First-principles data

Formula	Space group	Theory	Formation energy [eV per atom]
Ni3GeTe2	P63/mmc	r2SCAN+rVV10	-0.26